First-principles data

| Formula | Space group | Case | Theory | Remark | Result |
|---|---|---|---|---|---|
| TiPt3Si3Ge | Pm | - | MACE-MPA-0 (machine-learned potential) | without LO-TO splitting | top optical phonon 344 cm⁻¹ |
| hexagonal Lu$_2$O$_3$ | - | +1.5% (0001) biaxial strain | PET-OMat-S (machine-learned potential) | - | energy relative to the unstrained cell 5.214 meV/atom; mean in-plane stress, positive in tension 4.283 GPa |
| W$_2$MoSe$_9$ | Cmmm | - | DFT (r2SCAN) | - | energy of formation 0.13 eV per atom |
| rutile RhO$_2$ | - | - | DFT (LDA) | - | volume 10.0 Å³ per atom |
| VTaN$_2$ | Imm2 | - | DFT (r2SCAN) | - | density of states within about 0.2 eV of the Fermi level 0.067 states/eV per atom |
| WCuSr$_2$O$_6$ | Fm-3m | - | DFT (LDA) | - | net moment 0.10 μB per atom |
| Ge$_3$S$_2$Se | Immm | - | DFT-PBEsol | - | volume 19.8 Å³ per atom |
| AlPtMo$_6$ | P-4m2 | under uniaxial strain of -1.5% in the [100] direction | DFT-PBEsol | - | lattice constant c 9.943 Å; density 11.05 g/cm³; mean distance to the nearest neighbour 2.513 Å; shortest distance from Pt to its first shell of neighbours 2.736 Å; longest distance from Pt to its first shell of neighbours 2.790 Å; mean transverse strain 0.359 % |